First-principles data

At the hybrid DFT (HSE06) level, trigonal In2GaAl3N6 [P3m1] shows a theoretical largest energy gap near the Fermi level of 1.989 eV and a theoretical electronic gap between occupied and empty levels of 1.989 eV. According to DFT-PBE, a (0001)-oriented film of Al3Ni2 (about 10 Å thick, with Pt for the outermost Al) has a theoretical E_gap of 0.00 eV.